Computed values

Calculations on MgBaSiS4 in P21/m, No. 11 with r²SCAN yield an electron Frohlich coupling of 3.96, an electron polaron binding of 110 meV, an electron polaron mass of 3.3 m_e, a hole Frohlich coupling of 4.15, a hole polaron binding of 119 meV and a mean longitudinal polar phonon of 26 meV.
Calculations on AlPtZr in P-62m, No. 189 with r²SCAN yield a resistivity at 300 K (a) of 110 μΩ cm and a resistivity at 300 K (c) of 32 μΩ cm.
With r²SCAN, we obtain for Al2Cu2SeS3 in C2, No. 5 (remark: signs depend on the cell's orientation) a piezoelectric strain coefficient (d14) of -0.7 pC/N, a piezoelectric strain coefficient (d16) of 1.6 pC/N, a piezoelectric strain coefficient (d21) of 1.2 pC/N, a piezoelectric strain coefficient (d22) of -0.5 pC/N, a piezoelectric strain coefficient (d23) of -1.2 pC/N and a piezoelectric strain coefficient (d25) of -0.7 pC/N.
With r2SCAN+rVV10, we obtain for 1T-silicon ditelluride (at 300 K) a frequency below which heat is carried (50%) of 49 cm-1 and a frequency below which heat is carried (90%) of 92 cm-1.
Calculations on Zr3Si in P42/n, No. 86 with r²SCAN yield a rms displacement along one axis at 0 K (Zr) of 0.038 Å and a rms displacement along one axis at 0 K (Si) of 0.048 Å.
With r²SCAN, we obtain for AuYGe in P63mc, No. 186 a vibrational free energy (50 K) of 22 meV/atom, a vibrational free energy (100 K) of 16 meV/atom, a vibrational free energy (200 K) of -10 meV/atom, a vibrational free energy (298 K) of -48 meV/atom, a vibrational free energy (600 K) of -207 meV/atom and a vibrational free energy (1000 K) of -477 meV/atom.
Calculations on Zr5Te6 in P-3m1 (at 300 K) with r2SCAN+rVV10 yield a cubic forces at classical thermal displacements percent of harmonic of 17, a four phonon percent of heat carrying phonons scattering of 10 and a tunnelling percent of conductivity of 22.
Calculations on AgSiP in R3m with r²SCAN yield an elastic constant (C11) of 132 GPa, an elastic constant (C12) of 25.3 GPa, an elastic constant (C13) of 28.7 GPa, an elastic constant (C33) of 267 GPa, an elastic constant (C44) of 10.3 GPa and an elastic constant (C14) of 1.9 GPa.
Calculations on Ge2O3 in R-3, No. 148 with HSE yield an electronic permittivity of 3.92, a refractive index of 1.98, a birefringence of 0.090, a reflectance below the gap of 0.108 and an electronic polarisability of 7.78 Å³ per formula unit.
Calculations on Dy2EuS4 in Pnma, No. 62 with r²SCAN yield a mean phonon frequency of 172 cm-1, a Debye temperature of the mean phonon frequency of 330 K, a widest phonon gap of 38 cm-1, a zero point energy of 32.0 meV/atom and an isochoric specific heat at 298 K of 0.269 J/(g K).
With HSE, we obtain for La2O2(O2) in Amm2 an electronic permittivity of 3.82, a refractive index of 1.95, a birefringence of 0.121, a reflectance below the gap of 0.104 and an electronic polarisability of 10.7 Å³ per formula unit.
With r2SCAN+U and HSE06, we obtain for Cs2UBr6 (cesium hexabromouranate(IV)) in Fm-3m, No. 225 a static dielectric constant of 6.8.